At the DD-r²SCAN + one-dimensional multiphonon theory with HSE06 coupling level, the fluorine–hafnium complex (F$_\text{i}$–Hf$_\text{Si}$) in α-quartz SiO$_2$ (space group P3$_2$21, no. 154) (M$_{tot}$ = 0 μ_B at q = +1, M$_{tot}$ = 1 μ_B at q = 0, metastable state at q = +1) (remark: the same atoms are lower as another defect; a lower electronic state was found; one vibration describes it poorly; from an extrapolated curve; other routes probably dominate; such values missed their lab check badly, and real capture can be far faster) shows a direct multiphonon capture cross-section at 300 K (electron capture at charge +1) of 2.2e-21 cm². According to ωB97M-V/SMD//B3LYP-D4, the splitting of the silicon model compound SiH(SiH$_3$)$_2$-SiH$_3$ at the Si-Si bond by the OH⁻ anion in water (1 further explicit water, etchant at 1 mol/L, associative path) (remark: this method missed its lab check; with so few waters the barrier may be far off) has a Gibbs energy barrier at 25 °C (largest rise from the reactants or any minimum reached first) of 32.1 kJ/mol, a log10 of the Eyring rate per bond in s⁻¹ (25 °C, 1 mol/L of etchant) of 7.2 and a log10 of the second-order Eyring rate constant per bond in L mol⁻¹ s⁻¹ (25 °C, dilute limit) of 7.2. At the harmonic transition-state theory on r²SCAN+rVV10//rev-vdW-DF2 level, the reaction Ru(cyclo[C(C(CH3)2)CHCHC(CH3)CHCH])(chd)* → Ru(chd)* + cyclo[C(C(CH3)2)CHCHC(CH3)CHCH]* on Ru(10-11) (chd: 1,3-cyclohexadiene) (remark: the same calculation in rev-vdW-DF2 missed its lab check on barriers; an adsorbate's ring lies on the surface, and has nearly left its metal; the saddle has no imaginary mode on a rigid slab; the barrier may be too low, as DFT didn't follow the whole path) shows a log10 of the forward rate constant in s⁻¹ (200 °C) of 6.2, a log10 of the forward rate constant in s⁻¹ (300 °C) of 7.3, a log10 of the forward rate constant in s⁻¹ (400 °C) of 8.1 and a log10 of the backward rate constant in s⁻¹ (300 °C, per site at unit coverages) of 3.7. According to finite-field PBEsol, those unreacted N-H bonds that were held in place (6 per cell) around the step N-H* + SiMe3(NMe2) → N-SiMe3* + HNMe2 on a-Si$_3$N$_4$ with 4.3 NH$_2$ sites/nm² and 4.3 NH sites/nm² (slab model with a cell area of 1.2 nm²) (remark: not checked against measurements; one small patch, and a learned potential made the glass; the product may have lower forms; each bond is taken as a local mode) has a summed infrared intensity of their stretches (after the step, field normal to the surface) of 83 km/mol. According to r²SCAN molecular dynamics, the recoil ejection of Cl from the surface of pristine Mo(110) after an uptake of 7.2 Cl atoms nm⁻² (single trajectory, topmost Cl bonded to 3 Mo atoms of the slab and given 4.51 eV of kinetic energy along the outward normal, 0.84 nm² supercell, T = 0 K) (remark: the fragment may still share charge with the slab where its flight was stopped) has a rise of the Cl (at 10.47 fs) of 0.51 Å, a rise of the Cl (at 22.95 fs) of 1.04 Å, a rise of the Cl (at 37.62 fs) of 1.57 Å, a rise of the Cl (at 51.96 fs) of 2.01 Å, a rise of the Cl (at 71.99 fs) of 2.54 Å and a rise of the Cl (at 94.9 fs) of 3.07 Å. According to r²SCAN+rVV10, the band of the antisymmetric Rh-O stretch of O bonded to C and three Rh (mixed with the skeletal bend at Rh bonded to O and 9 Rh; 2 modes per cell) at the reacting site before the step OMe* → O* + CH3* (earlier: OMe is adsorbed alone) on bare rhodium (111) substrate (slab model with a cell area of 1.0 nm²) (remark: not checked against measurements) has an infrared intensity (per cell, field normal to the surface) of 0.0 km/mol. According to DFT-HSE06, the carbon–beryllium complex (C$_\text{N}$–Be$_\text{Al}$) in AlN (charge -1, spin 1/2, about C3v symmetry, nucleus: Al with 3 N at 1.89 to 1.93 Å and 1 C at 1.90 Å, 1.9 Å from the atom with the most spin, mean of 3 alike) (remark: the isotropic part lacks core polarization) has an isotropic ²⁷Al hyperfine coupling a of -25.2 MHz and an axial ²⁷Al hyperfine coupling b (A∥ = a + 2b) of 2.34 MHz. At the DFT-HSE06 level, a near-interface N vacancy complexed with 2 F atoms for Si$_3$N$_4$ on the polar faces of GaN (at a depth of 1.4 Å in GaN, measured from interface 1 between its Ga face (0001) and Si$_3$N$_4$) (remark: one site in one model; the defect moves or rebonds away from this site; this method missed its lab check) shows an isotropic Ga-69 hyperfine coupling of the atom with the most spin (charge state 0) of 1604.8 MHz. According to RPBE//rev-vdW-DF2, SiH$_2$Cl$_2$* → SiH$_2$Cl* + Cl* on the Ni-terminated (100) surface of δ-Ni$_2$Si (b < a < c setting) with 5.7 CO/nm² preadsorbed (periodic surface cell of 1.05 square nanometres) (remark: the layer rearranges into a higher form than its reference, and a lower one may exist; the barrier may be too high, as the path starts above the reactants' lowest state; the saddle has no imaginary mode on a rigid slab; the barrier may be too low, as DFT didn't follow the whole path) has a reverse activation barrier from the separately adsorbed products of 1.07 eV. According to DFT-r2SCAN, a substitutional lithium impurity at the hafnium site (Li$_\text{Hf}$) in HfZrO$_4$ (space group P2$_1$, no. 4) (ordered alloy) (remark: this charge state isn't settled) has a Bader charge of the Li atom (defect charge +2) of 0.90 e. According to DFT-r2SCAN, a Ga atom (bonded to 4 O; 3.88 Å from the defect) at an O vacancy holding two H (charge 0; as two H on metals; the missing O was bonded to 2 Ga and 1 Zn; nearest metals Ga at 1.7 Å, Ga at 2.0 Å, Zn at 2.4 Å, Zn at 3.0 Å and Zn at 3.3 Å) in amorphous Ga-Zn oxide (Ga:Zn = 1:1) (remark: not checked against measurements; a learned potential made the glass; with the core hole its sign may differ) has an initial-state Ga 1s binding-energy shift (relative to its element's mean in the defect-free film) of 0.18 eV and an initial-state Ga 1s binding-energy shift (relative to the same atom without the defect) of -0.04 eV. At the HSE06 on r²SCAN geometries level, an In atom (bonded to 6 O; 3.28 Å from the defect) at interstitial H (charge -1; as a hydroxyl; nearest metals Ga at 2.3 Å, Ga at 2.4 Å, In at 2.8 Å, In at 3.0 Å and In at 3.1 Å) in amorphous oxide of In and Ga in the atomic ratio 3:1 (remark: such values missed their lab check, which had only other elements; a learned potential made the glass; it may ionize in a larger cell; metals trap two of the electrons, and in HSE06 such forms are almost never as stable as charge +1) shows a quadrupole coupling C_Q of ¹¹⁵In of -229 MHz. At the BEEF-vdW on rev-vdW-DF2 geometries level, an ordered monolayer of the alcohol C12H26O (R-OH → RO* + H*, R = dodecyl, H* on a surface anion) on bare rutile SnO2(110) (3.11 molecules per nm², 2 per cell) (remark: this kind of calculation missed its lab check; sensitive to the slab's thickness; such changes were mostly too negative) shows a change in work function on coating (the step in the vacuum level, with no band bending) of -1.14 eV. According to PBEsol on HSE06 geometries, the vacancy–sulfur complex (V$_\text{O}$–S$_\text{O}$) in β-Ga$_2$O$_3$ (charge +1, spin 1/2, on the O site with 3 Ga at a mean 1.91 Å and the O site with 3 Ga at a mean 1.91 Å, about C1 symmetry, nucleus: Ga with 5 O at 1.90 to 2.02 Å, 3.54 Å from the atom with the most spin) (remark: this charge is never the stable one) has a quadrupole coupling eQVzz/h of ⁶⁹Ga of 26.3 MHz and a net spin on the atom (in its Voronoi cell) of 0.055 electrons. At the r²SCAN+rVV10 with HSE06 band edges level, a substitutional gold impurity at the germanium site (Au$_\text{Ge}$) in orthorhombic GeSe (remark: this method missed its lab check on levels) shows a zero phonon line (hole capture at charge -3) of 0.99 eV, a relaxation energy (hole capture at charge -3) of 0.18 eV and a classical barrier to nonradiative capture (hole capture at charge -3) of 0.92 eV. According to DFT-r2SCAN, a Ga atom (neighbours O at 1.93, 1.97, 1.98 and 2.00 Å; H at 1.62 Å; nearest metal Ga at 2.99 Å; 1.62 Å from the defect) at an O vacancy with one H 3.2 Å away (charge -1; as H on metal; the missing O was bonded to 3 Ga; the metals nearest to the vacant site are Ga at 1.6 Å, In at 1.8 Å, Ga at 2.1 Å, Ga at 3.1 Å and Ga at 3.4 Å) in amorphous oxide of In and Ga in the atomic ratio 1:5 (remark: not checked against measurements; a learned potential made the glass; metals trap two of the electrons, and in HSE06 such forms are almost never as stable as charge +1; without the cell's charged background, about 0.2 eV higher per unit of positive charge; with the core hole its sign may differ) has an initial-state Ga 1s binding-energy shift (relative to its element's mean in the defect-free film) of 0.37 eV and an initial-state Ga 1s binding-energy shift (relative to the same atom without the defect) of 0.03 eV.